First-principles data

With DFT (PBEsol), we obtain for rhombohedral Ta₃V₈W in R3m a theoretical bandgap of 0.00 eV.
With DFT (PBEsol), we obtain for hexagonal Li₂AgNbO₄ in P6̄m2 (8 GPa) a volumetric change of -9.578 %.
With PBE+D3(BJ), we obtain for trigonal ordered GaTe₀.₂₅Se₀.₇₅ in P3m1 a mean atomic volume of 25.9 Å³ per atom.
With CHGNet 0.3.0 (machine-learned potential), we obtain for MgCd3Zn4O8 in P3m1 (+2.25% biaxial strain in the (0001) plane) an energy relative to the unstrained structure of 5.340 meV/atom and an average in-plane stress (σxx + σyy)/2 (tensile > 0) of 2.564 GPa.
Calculations on trigonal ordered SnS₁.₅Se₀.₅ in P3m1 (using the W₂S₃Se cell parameters) with rev-vdW-DF2 yield a mean nearest-neighbour distance of 2.617 Å and an avg. NN distance at the Sn site (6 neighbors) of 2.658 Å.
With DFT (PBEsol), we obtain for monoclinic HfWO₅ in Pm (+4.5% isotropic strain within the (100) plane) an a of 3.837 Å, a length of lattice vector b of 3.962 Å, a unit-cell edge length c of 6.848 Å, a mass per unit volume of 7.287 g/cm^3, a mean nearest-neighbour distance of 1.925 Å and a smallest first-neighbour distance of tungsten of 1.788 Å.
Calculations on HfNb3O8 in Cmmm (-0.8% uniaxial strain along [100]) with DFT (PBEsol) yield a density of states within about 0.4 eV of the Fermi energy of 0.559 states/eV per atom, an energy relative to the unstrained structure of 1.021 meV/atom and a tension-positive uniaxial stress of -2.660 GPa.
With BLYP, we obtain for monoclinic GeSiN₂O in Cc (uniaxial [010] strain of +2%) a mean atomic volume of 13.7 Å³ per atom.